Q: What does PET-OMat-S (machine-learned potential) give for Ga5Sb2As3 (I-4m2)?
A: The min. optical phonon freq. at Γ (imag. as negative) is 46.83 cm⁻¹.

Task: estimate the DFT-HSE06 result for Zr2TeSe6 (C2/m).
Answer: calculated band-gap energy 1.12 eV

Q: What does PBEsol+D3 give for BiSeO (I4/mmm) (-1% uniaxial strain along [001])?
A: The energy relative to the unstrained structure is 0.649 meV/atom and the applied uniaxial stress (σ > 0 for tension) is -1.021 GPa.

Task: estimate the DFT-r2SCAN result for molybdenum (+3% uniaxial strain along [001], other dimensions held).
Answer: ρ(300 K) 6.3 μΩ·cm
Measurements on unstrained Mo (Im-3m) find a resistivity of 5.17 μΩ cm (273 K).

Task: estimate the optB88-vdW result for AuAs (I4/mmm) (on the lattice of AuSb).
Answer: density of electronic states g(E) within roughly 0.2 eV on either side of the Fermi level 0.506 states/eV per atom and average Fermi velocity 7.895 10⁵ m/s

Q: What does DFT-r2SCAN give for Mg2SSe (R-3m) (at 5 GPa)?
A: The volume strain εV is -5.823 %.

Task: estimate the DFT-PBEsol result for TiTaSi (P4/nmm).
Answer: V/N 16.2 Å^3/atom

Task: estimate the DFT-HSE06 result for SrBa3C8 (C2) (+3.6% shear strain between [100] and [010]) (remark: without LO-TO splitting).
Answer: ω_max(Γ) 1943 cm⁻¹

Task: estimate the DFT-HSE06 result for CdSiBi2 (I-42d).
Answer: calculated band-gap energy 0.00 eV

Q: What does DFT-HSE06 give for V2HfC3 (P-3m1) (remark: doubtful: it includes the strain energy of another functional's geometry)?
A: The formation energy per atom is -0.64 eV/atom.

Task: estimate the DFT-r2SCAN result for VMo4TaC3 (P3m1).
Answer: density of electronic states g(E) within roughly 0.2 eV on either side of the Fermi level 0.382 states/eV per atom

Q: What does DFT-PBEsol give for CaBePH (P3m1)?
A: The C13 is 30.29 GPa, the C33 is 105.5 GPa, the C44 is 62.82 GPa, the Poisson's ratio (Voigt–Reuss–Hill average) is 0.173, the isotropic aggregate VP is 7.827 km s⁻¹ and the transverse wave speed cT in a polycrystalline solid is 4.922 km s⁻¹.